## tetragonal Ag₂GaAsSe₄ (I4̄, tetragonal)
PET-OMat-S+D3(BJ) (machine-learned potential) results
remark: without LO-TO splitting
top optical phonon: 223 cm⁻¹

## Fe3Cu2 (P-3m1)
MACE-MPA-0 (machine-learned potential) results
remark: without LO-TO splitting
top optical phonon: 272 cm⁻¹

## trigonal HgHfN₂ (P3m1, trigonal)
PET-OMAD-S+D3(BJ) (machine-learned potential) results
remark: without LO-TO splitting
top optical phonon: 687 cm⁻¹

## orthorhombic TiMnIr (Imma, orthorhombic)
PET-OMat-S (machine-learned potential) results
remark: without LO-TO splitting
top optical phonon: 326 cm⁻¹

## tetragonal Nb₄In₃ (I4/mmm, tetragonal)
PET-OMat-S (machine-learned potential) results
remark: without LO-TO splitting
top optical phonon: 212 cm⁻¹

## rhombohedral Hg₃S₂Se (R3m, rhombohedral)
Stillinger-Weber (force field) results
remark: without LO-TO splitting
top optical phonon: 343 cm⁻¹

## Co3Zn2 (P4/mmm)
MACE-MPA-0 (machine-learned potential) results
remark: without LO-TO splitting
top optical phonon: 251 cm⁻¹

## tetragonal Ca₃LaPd₄ (P4/mmm, tetragonal)
MACE-MPA-0 (machine-learned potential) results
remark: without LO-TO splitting
top optical phonon: 203 cm⁻¹